Computed values

r2SCAN+SOC predicts that orthorhombic WSF4 (space group #29) has a valence-band spin splitting Δ_v of 12 meV, a linear-in-k valence-band spin-splitting parameter of 0.06 eV Å and a spin-splitting energy ΔE (CB) of 29 meV.
r2SCAN+SOC predicts that C8H11N4NaO8 (space group P-1) has a valence-band spin splitting Δ_v of 0.00 meV, a linear-in-k valence-band spin-splitting parameter of 0.00 eV Å, a spin-splitting energy ΔE (CB) of 0.00 meV and a conduction-band spin-splitting coefficient α of 0.00 eV Å.
r2SCAN+SOC predicts that trigonal HgAlIO6 (space group #163) has a valence-band spin splitting Δ_v of 0.00 meV, a linear-in-k valence-band spin-splitting parameter of 0.00 eV Å, a spin-splitting energy ΔE (CB) of 0.00 meV and a conduction-band spin-splitting coefficient α of 0.00 eV Å.
r2SCAN+SOC predicts that orthorhombic GePS (space group #52) has a valence-band spin splitting Δ_v of 0.00 meV, a linear-in-k valence-band spin-splitting parameter of 0.00 eV Å, a spin-splitting energy ΔE (CB) of 0.00 meV and a conduction-band spin-splitting coefficient α of 0.00 eV Å.